{"formula": "zinc-blende gallium arsenide", "sg": "F-43m, No. 216", "case": "C_i defect, charge 0, spin 1, about Cs symmetry, nucleus: As with 1 C at 1.84 Å and 2 Ga at 2.41 Å, 1.84 Å from the atom with the most spin", "xc": "HSE06 hybrid DFT", "remark": "the isotropic part lacks core polarization; in a test radical the isotropic part was over 25% off the all-electron value", "⁷⁵As isotropic hfcc [MHz]": 15.7, "axial hyperfine interaction parameter b for ⁷⁵As (where A∥ = a + 2b) [MHz]": 107}
{"formula": "diamond cubic Si", "sg": "Fd-3m", "case": "As on Si's site next to Pt on Si's site, charge 0, spin 1/2, about Cs symmetry, nucleus: As with 3 Si at 2.37 to 2.38 Å and 1 Pt at 2.43 Å, part of the defect, 2.43 Å from the atom with the most spin", "xc": "r²SCAN on HSE06 geometries", "remark": "the isotropic part lacks core polarization; in a test radical the isotropic part was over 25% off the all-electron value", "⁷⁵As isotropic hfcc [MHz]": -36.4, "axial hyperfine interaction parameter b for ⁷⁵As (where A∥ = a + 2b) [MHz]": -2.09}
{"formula": "alpha-quartz silica", "case": "(As_Si + P_Si) complex, charge -1, spin 1/2, about C1 symmetry, nucleus: As with 3 O at 1.82 to 2.07 Å, part of the defect and with the most spin", "xc": "PBEsol on HSE06 geometries", "remark": "this charge is never the stable one; the isotropic part lacks core polarization; in a test radical the isotropic part was over 25% off the all-electron value", "⁷⁵As isotropic hfcc [MHz]": -114, "axial hyperfine interaction parameter b for ⁷⁵As (where A∥ = a + 2b) [MHz]": 279}
{"formula": "corundum (alumina)", "case": "As_Al defect, charge -1, spin 1/2, about C3 symmetry, nucleus: As with 3 O at 1.98 Å, part of the defect and with the most spin", "xc": "HSE06 hybrid DFT", "remark": "the isotropic part lacks core polarization; in a test radical the isotropic part was over 25% off the all-electron value", "⁷⁵As isotropic hfcc [MHz]": -339, "axial hyperfine interaction parameter b for ⁷⁵As (where A∥ = a + 2b) [MHz]": 333}
{"formula": "beta-silicon nitride", "case": "As_Si defect, charge 0, spin 1/2, about Cs symmetry, nucleus: As with 4 N at 1.84 to 1.93 Å, part of the defect and with the most spin", "xc": "DD-PBE0 on HSE06 geometries", "remark": "this charge is never the stable one; the isotropic part lacks core polarization", "⁷⁵As isotropic hfcc [MHz]": 5076, "axial hyperfine interaction parameter b for ⁷⁵As (where A∥ = a + 2b) [MHz]": 53.7}